Crystal & Case & Theory & Remark & Result \\
\hline
dissociation of adsorbed CO into C and O adatoms on Ru(10$\bar{1}$5) at an initial O coverage of 14.8 nm⁻² & 1.35 nm² surface supercell & harmonic transition-state theory on rev-vdW-DF2 & this method missed its lab check on clean surfaces' barriers; the surface itself rearranges; the layer rearranges into a higher form than its reference, and a lower one may exist; the barrier may be too high, as the path starts above the reactants' lowest state; the search may have missed a lower arrangement of the layer & log10 of the reverse rate coefficient in s⁻¹ per surface site at 300 °C, for unit coverages of the reacting species 6.0 \\
Al(CH$_3$CH(CH$_2$)CH$_3$)I* → AlI* + CH$_3$CH(CH$_2$)CH$_3$* on the Al-terminated Al$_3$Ta(110) surface & - & harmonic transition-state theory on RPBE//rev-vdW-DF2 & the surface itself rearranges & log10 of the reverse rate coefficient in s⁻¹ per surface site at 300 °C, for unit coverages of the reacting species 10.7 \\
the reaction SiI3N(C(CH3)(NCH3))(CH3)* → SiI2N(C(CH3)(NCH3))(CH3)* + I* on Si-terminated MnP-type RhSi(011) (axes b < a < c) & - & harmonic transition-state theory on r2SCAN+rVV10//rev-vdW-DF2 & the same calculation in rev-vdW-DF2 missed its lab check on barriers & log10 of the reverse rate coefficient in s⁻¹ per surface site at 300 °C, for unit coverages of the reacting species -7.1; log10 γ at 300 °C, γ = reaction probability per gas-surface collision 0.0 \\
the reaction BBB* → B2* + B* on Al/Ni-terminated NiAl(110) & - & harmonic transition-state theory on optB88-vdW//rev-vdW-DF2 & the same calculation in rev-vdW-DF2 missed its lab check on barriers; the surface itself rearranges; the saddle has no imaginary mode on a rigid slab & log10 of the reverse rate coefficient in s⁻¹ per surface site at 300 °C, for unit coverages of the reacting species 3.8 \\